Computed values

According to HSE12, 1T-HfS2 in No. 164 (+1% uniaxial strain along [0001]) has a calculated band gap of 2.24 eV. In the lab, HfS2 (P-3m1) shows a band gap of 1.96 eV (n-type).